DFT results

1. hexafluorobutadiene adsorbed on a free monolayer of WSe2, coverage 0.66 per nm², intact: r2SCAN+rVV10 minimum non-bonding separation of adsorbate C from surface Se 3.48 angstrom